DFT results

Crystal, Symmetry, Method, Bulk modulus [GPa]
Mn2Fe5Ni7, P4/mmm, DFT (PBEsol), 206
Al4InGaSe6, Cm, PET-OMAD-S+D3(BJ) (machine-learned potential), 37
double perovskite MgLa2PtO6, -, DFT (PBEsol), 156
Mg3PdAl3Ge2, P-62m, r2SCAN meta-GGA, 84
LiTiFePt, F-43m, DFT (PBEsol), 145
Ti2CrZn, P4/mmm, PET-OMat-S (machine-learned potential), 120
ZrTeSe4, P2/m, SevenNet-0+D3(BJ) (machine-learned potential), 23
Pd3AuP8, R-3, DFT (PBEsol), 152
In2TeS, R3m, PET-MAD-S 1.6+D3(BJ) (machine-learned potential), 28
Mg2Sc3Hf, P4/mmm, HSE06 hybrid DFT, 58
In5AlN3As3, P31m, PET-OMAD-S (machine-learned potential), 76
HfTi3Al2, P-3m1, DFT (PBEsol), 120
Rb2K2OBr2, I4/mmm, MACE-MPA-0 (machine-learned potential), 15
Ta2Nb3Ru, Cmmm, SevenNet-0 (machine-learned potential), 199
Sc4Ru2PdGa, R-3m, DFT (PBEsol), 134
AgTlGeF6, P312, SevenNet-0 (machine-learned potential), 21
HfBi3, Cmcm, r2SCAN meta-GGA, 62
Ba3Hf3AsP5, Cm, PET-OMat-S (machine-learned potential), 71
Ga3Al2P3Sb2, Imm2, SevenNet-0 (machine-learned potential), 61
ScSe5, Cmcm, rVV10, 28
SrLa2, I4/mmm, DFT (PBEsol), 21
Zr2N2O, I4/mmm, DFT (PBEsol), 157
Zr3MoAl2N2, P3m1, PET-OMat-S (machine-learned potential), 138
TiTa5NiPt, Pmm2, r2SCAN meta-GGA, 217
Sc2Ni6Si, P-3m1, PET-OMat-S (machine-learned potential), 156
Rh3In2S2, R-3m, HSE06 hybrid DFT, 112
CuCo3Al2, P4/mmm, DFT (PBEsol), 196
Pt8CuAg, P4/m, MACE-MPA-0 (machine-learned potential), 213
CaScZnGa, F-43m, PET-OMat-S (machine-learned potential), 52
Mg2Zn3Se4Te, R3m, SevenNet-l3i5 (machine-learned potential), 47
IrCo2Cu2Al5, C2/m, SevenNet-0 (machine-learned potential), 109
MgZn3S2Te2, Pm, PET-OMat-S (machine-learned potential), 48